[HSE06] Pd8InGa2 (Immm), (001) surface, 12.1 Å film (remark: doubtful: it includes the strain energy of another functional's geometry): surface energy = 1.38 J/m2
[PBEsol] CoSi₄Ti (R3̄m), Al_Si defect (6-fold site), 1 of 16 replaced: substitution energy = 0.21 eV